CsTlTe$_2$Se$_4$ in I$\bar{4}$2m, tetragonal was studied in r2SCAN+rVV10, where its nearest-neighbour bond length d(Tl–Se) equals 2.72 angstrom, its nearest-neighbour bond length d(Te–Se) equals 2.81 angstrom and its nearest-neighbour bond length d(Cs–Se) equals 3.52 angstrom.
Pd$_6$BiSb in Pmma, orthorhombic was studied in r²SCAN, where its nearest-neighbour bond length d(Pd–Sb) equals 2.79 angstrom, its nearest-neighbour spacing d(Pd–Pd) equals 2.82 angstrom and its nearest-neighbour bond length d(Pd–Bi) equals 2.87 angstrom.
CsTl$_3$In$_2$I$_6$ in C2/m, monoclinic was studied in r2SCAN+rVV10, where its nearest-neighbour bond length d(Tl–I) equals 3.40 angstrom, its nearest-neighbour bond length d(In–I) equals 3.43 angstrom and its nearest-neighbour bond length d(Cs–I) equals 3.66 angstrom.
Eu2Rh5B4 in Fmmm was studied in r²SCAN, where its nearest-neighbour bond length d(Rh–B) equals 2.12 angstrom and its nearest-neighbour bond length d(Eu–B) equals 3.02 angstrom.
Within r²SCAN, Zr$_2$TcTl in P4/mmm, tetragonal is found to have a nearest-neighbour bond length d(Zr–Tc) of 2.83 angstrom and a nearest-neighbour bond length d(Zr–Tl) of 3.15 angstrom.
Sr3SnN in C2/m was studied in r2SCAN+rVV10, where its nearest-neighbour bond length d(Sr–N) equals 2.50 angstrom and its nearest-neighbour bond length d(Sr–Sn) equals 3.42 angstrom.
Within r²SCAN, Pd$_5$Sn$_7$ in C2, monoclinic is found to have a nearest-neighbour bond length d(Pd–Sn) of 2.72 angstrom.
Within r²SCAN, Rb$_2$TlBiO$_4$ in I$\bar{4}$, tetragonal is found to have a nearest-neighbour bond length d(Tl–O) of 2.17 angstrom, a nearest-neighbour bond length d(Bi–O) of 2.21 angstrom and a nearest-neighbour bond length d(Rb–O) of 2.87 angstrom.
Within r2SCAN+rVV10, Ba4SbSe2Br in I4/mmm is found to have a nearest-neighbour bond length d(Ba–Sb) of 3.33 angstrom, a nearest-neighbour bond length d(Ba–Br) of 3.37 angstrom and a nearest-neighbour bond length d(Ba–Se) of 3.37 angstrom.
Within r²SCAN, Ti$_2$CoP in P2$_1$/m, monoclinic is found to have a nearest-neighbour bond length d(Co–P) of 2.24 angstrom and a nearest-neighbour bond length d(Ti–Co) of 2.48 angstrom.
Within r²SCAN, Pd14CuSi in Amm2 is found to have a nearest-neighbour bond length d(Pd–Si) of 2.46 angstrom, a nearest-neighbour bond length d(Pd–Cu) of 2.52 angstrom and a nearest-neighbour spacing d(Pd–Pd) of 2.67 angstrom.
LaMnNi4 in Cmmm was studied in r²SCAN, where its nearest-neighbour spacing d(Ni–Ni) equals 2.46 angstrom, its nearest-neighbour bond length d(Mn–Ni) equals 2.51 angstrom and its nearest-neighbour bond length d(La–Ni) equals 2.80 angstrom.
Within r2SCAN+rVV10, Pb6Sb2AsI3 in C2/m is found to have a nearest-neighbour bond length d(Pb–As) of 2.97 angstrom, a nearest-neighbour bond length d(Pb–Sb) of 3.12 angstrom and a nearest-neighbour bond length d(Pb–I) of 3.43 angstrom.
Within r2SCAN+rVV10, Ca2Pd3Bi5 in Cmc21 is found to have a nearest-neighbour bond length d(Pd–Bi) of 2.74 angstrom, a nearest-neighbour bond length d(Ca–Pd) of 3.03 angstrom and a nearest-neighbour bond length d(Ca–Bi) of 3.28 angstrom.
YBr2F in Immm was studied in r2SCAN+rVV10, where its nearest-neighbour bond length d(Y–F) equals 2.15 angstrom and its nearest-neighbour bond length d(Y–Br) equals 2.81 angstrom.
Sr$_2$NiZn$_2$As$_3$ in P6$_3$/mmc, hexagonal was studied in r²SCAN, where its nearest-neighbour bond length d(Ni–As) equals 2.40 angstrom, its nearest-neighbour bond length d(Zn–As) equals 2.51 angstrom and its nearest-neighbour bond length d(Sr–As) equals 3.13 angstrom.
Sr$_3$CoNbO$_7$ in Cm, monoclinic was studied in r2SCAN+U, where its nearest-neighbour bond length d(Nb–O) equals 1.89 angstrom, its nearest-neighbour bond length d(Co–O) equals 1.94 angstrom and its nearest-neighbour bond length d(Sr–O) equals 2.34 angstrom.
Within r²SCAN, SrAg$_2$MgF$_6$ in P2$_1$/c, monoclinic is found to have a nearest-neighbour bond length d(Mg–F) of 1.97 angstrom, a nearest-neighbour bond length d(Sr–F) of 2.38 angstrom and a nearest-neighbour bond length d(Ag–F) of 2.40 angstrom.
Within r²SCAN, La$_{12}$Fe$_6$Zn in Immm, orthorhombic is found to have a nearest-neighbour spacing d(Fe–Fe) of 2.22 angstrom, a nearest-neighbour bond length d(La–Fe) of 2.83 angstrom and a nearest-neighbour bond length d(La–Zn) of 3.53 angstrom.
Sr$_2$PtAs$_2$ in C2/m, monoclinic was studied in r2SCAN+rVV10, where its nearest-neighbour bond length d(Pt–As) equals 2.44 angstrom and its nearest-neighbour bond length d(Sr–As) equals 3.17 angstrom.
La6FeIn2 in P-62m was studied in r²SCAN, where its nearest-neighbour bond length d(La–Fe) equals 3.01 angstrom and its nearest-neighbour bond length d(La–In) equals 3.36 angstrom.
Within r²SCAN, Nd(S$_2$O$_7$)(HSO$_4$) in P2$_1$/c, monoclinic is found to have a nearest-neighbour bond length d(H–O) of 1.00 angstrom, a nearest-neighbour bond length d(S–O) of 1.44 angstrom and a nearest-neighbour bond length d(Nd–O) of 2.38 angstrom.
YSc$_2$Hf in R3m, rhombohedral was studied in r²SCAN, where its nearest-neighbour bond length d(Sc–Hf) equals 3.14 angstrom and its nearest-neighbour spacing d(Y–Y) equals 3.34 angstrom.
Pa$_2$Np$_2$S$_7$ in Cm, monoclinic was studied in r²SCAN, where its nearest-neighbour bond length d(Pa–S) equals 2.74 angstrom and its nearest-neighbour bond length d(Np–S) equals 2.78 angstrom.